| Formula | Space group | Case | Theory | Remark | Surface energy [J/m²] |
|---|---|---|---|---|---|
| Rb3NiO2 | #136 | (100)-oriented surface, thickness t = 6.2 Å | DFT-PBEsol | - | 0.4 |
| Zr2Ti3C5 | Immm | (001) surface, 7.9 Å film | DFT-HSE06 | doubtful: it includes the strain energy of another functional's geometry | 3.6 |
| Bi5Sb7 | Cm | (010) surface, 13.2 Å film | r²SCAN+SOC | doubtful: it includes the strain energy of another functional's geometry | 0.4 |
| CaPd2Sb | #62 | (110)-oriented surface, thickness t = 7.8 Å | PET-OMat-S (machine-learned potential) | - | 0.8 |
| Ba2CN2Br2 | #12 | (010)-oriented surface, thickness t = 9.2 Å | DFT-HSE06 | - | 0.3 |
| RbZnI3 | C2/m | (001) surface, 5.8 Å film | DFT-HSE06 | - | 0.0 |
| Pb3CdSnTe5 | #8 | (010)-oriented surface, thickness t = 4.5 Å | PET-OMat-S (machine-learned potential) | - | 0.1 |
| TiCrC | R3m | (11-20) surface, 7.4 Å film | DFT-PBEsol | - | 3.2 |
| Pb2SeTe | #141 | (001)-oriented surface, thickness t = 9.4 Å | DFT-r2SCAN | - | 0.3 |
| Ta4ZnGaC2 | #187 | (11-20)-oriented surface, thickness t = 7.7 Å | DFT-HSE06 | doubtful: it includes the strain energy of another functional's geometry | 2.9 |
| Hf6FeNi | #139 | (100)-oriented surface, thickness t = 8.9 Å | DFT-PBEsol | - | 1.8 |
| Sc3Pd2Al3Si | #189 | (10-10)-oriented surface, thickness t = 6.1 Å | DFT-HSE06 | doubtful: it includes the strain energy of another functional's geometry | 1.6 |
| VB3 | #166 | (11-20)-oriented surface, thickness t = 7.3 Å | PET-MAD-S 1.6 (machine-learned potential) | - | 3.1 |
| Cs2UO4 | I4/mmm | (100) surface, 4.4 Å film | DFT-PBEsol | - | 0.5 |
| InAu2Sb | #59 | (100)-oriented surface, thickness t = 6.6 Å | DFT-PBEsol | - | 0.8 |
| Sc2BiSbO8 | #65 | (100)-oriented surface, thickness t = 10.0 Å | HISS | doubtful: it includes the strain energy of another functional's geometry | 2.3 |